Calculated properties

r2SCAN meta-GGA predicts that GeSiO4 (space group Pnc2, #30) has a ΔE_f of -2.32 eV atom⁻¹.